Computed values

MACE-MPA-0 (machine-learned potential) predicts that VMoP2 (No. 187) has a formation energy per atom of -0.5 eV per atom.
PBE predicts that HfNiGe2Si2 (C2) (remark: doubtful: it includes the strain energy of another functional's geometry) has a formation energy per atom of -0.1 eV per atom.
SCAN predicts that ordered PbS0.5Se0.5 (No. 123) (remark: doubtful: it includes the strain energy of another functional's geometry) has a formation energy per atom of -0.6 eV per atom.
revPBE gives cubic Laves phase SrPd2 (Fd-3m) a formation energy per atom of -0.6 eV per atom.
LDA gives ordered SnS0.5Se0.5 (No. 38) (remark: doubtful: it includes the strain energy of another functional's geometry) a formation energy per atom of -0.5 eV per atom.
PET-OMat-S (machine-learned potential) gives Pd12ZnAl3 (No. 123) a formation energy per atom of -0.5 eV per atom.
PET-MAD-S 1.6 (machine-learned potential) gives CuPN2 (No. 122) a formation energy per atom of -0.3 eV per atom.
PBEsol predicts that MgSiP2 (Pna21) has a formation energy per atom of -0.4 eV per atom.
MACE-MPA-0 (machine-learned potential) predicts that RbLiNb2O6 (No. 146) has a formation energy per atom of -2.6 eV per atom.
r2SCAN gives BaSrZr2O6 (No. 38) a formation energy per atom of -3.6 eV per atom.
PET-OMAD-S (machine-learned potential) predicts that In5N2P2As (I-4m2) has a formation energy per atom of 0.0 eV per atom.
PET-OMat-S (machine-learned potential) predicts that RbB2C6 (No. 38) has a formation energy per atom of -0.1 eV per atom.
PBE predicts that DyCoGa3 (Pm-3m) has a formation energy per atom of -0.5 eV per atom.
PBE+D3 gives ordered Ga0.875Al0.125Bi (No. 115) (remark: doubtful: it includes the strain energy of another functional's geometry) a formation energy per atom of 0.0 eV per atom.
PET-MAD-S 1.6 (machine-learned potential) predicts that In2GaAs3 (No. 156) has a formation energy per atom of -0.4 eV per atom.
SCAN predicts that In6AlSb7 (No. 8) (remark: doubtful: it includes the strain energy of another functional's geometry) has a formation energy per atom of -0.2 eV per atom.
PBEsol predicts that BaSnF6 (R-3) (remark: doubtful: it includes the strain energy of another functional's geometry) has a formation energy per atom of -3.1 eV per atom.
In the lab, CaF2 (Fm-3m) shows a formation enthalpy of -1220 kJ/mol, or -4.215 eV/atom (298 K). PBE predicts that CaF2 (Pnma) has a formation energy per atom of -3.9 eV per atom.
PBE predicts that Al3PNSb (No. 156) has a formation energy per atom of -0.3 eV per atom.
SevenNet-0 (machine-learned potential) predicts that Li2NbOsS6 (No. 146) has a formation energy per atom of -0.6 eV per atom.
MS2 gives GeSi4C5 (I-4) (remark: doubtful: it includes the strain energy of another functional's geometry) a formation energy per atom of -0.2 eV per atom.
optB88-vdW gives HfNbSi2 (No. 71) (remark: doubtful: it includes the strain energy of another functional's geometry) a formation energy per atom of -0.3 eV per atom.
Experiment gives ZnO (wurtzite, P63mc) a formation enthalpy of -350.5 kJ/mol (298.15 K). PBEsol gives ZnO (P42/mnm) a formation energy per atom of -1.5 eV per atom.
r2SCAN predicts that MnFeNi2 (No. 47) (remark: doubtful: it includes the strain energy of another functional's geometry) has a formation energy per atom of -0.1 eV per atom.